Ti₃Ir₂RhIn₃ [P6̄2m, No. 189]
functional: r²SCAN
E_f: -0.60 eV per atom